According to DD-PBE0 on HSE06 geometries, a complex of a zinc antisite on the gallium site and a zinc antisite on the gallium site (Zn_Ga–Zn_Ga) in InGaZnO4 (space group P2/m, no. 10) (Ga and Zn ordered in rows, charge -1, spin 1/2, about Cs symmetry, nucleus: Zn with 4 O at 1.96 to 2.04 Å, part of the defect, 2.04 Å from the atom with the most spin, mean of 2 alike) has an eQV_zz/h (⁶⁷Zn) of 13.6 MHz and a ∫(ρ↑ − ρ↓) dV over the atom's Voronoi cell of -0.003 electrons.

According to HSE06, a complex of a nitrogen-on-oxygen substitution and an oxygen monovacancy (N_O–V_O) in ZnO (charge +2, spin 1/2, about Cs symmetry, nucleus: Zn with 3 O at 1.95 to 1.97 Å and 1 N at 2.06 Å, 2.06 Å from the atom with the most spin, mean of 2 alike) has an eQV_zz/h (⁶⁷Zn) of 17.4 MHz, a quadrupolar asymmetry parameter η_Q of 0.56, a ∫(ρ↑ − ρ↓) dV over the atom's Voronoi cell of 0.049 electrons, a s contribution to the site's PAW-sphere spin magnetisation of -0.001 electrons, a PAW-sphere p spin population of the atom of 0.020 electrons and an atomic d spin population ρ_d (PAW sphere) of 0.030 electrons.